Computed values

- triclinic Se1 Te7 V9 in P1: BEEF-vdW (remark: doubtful: it includes the strain energy of another functional's geometry) energy of mixing ΔE$_{mix}$ (reference states: V$_{9}$Se$_{8}$ and V$_{9}$Te$_{8}$, both in space group P1) 3.900 meV per atom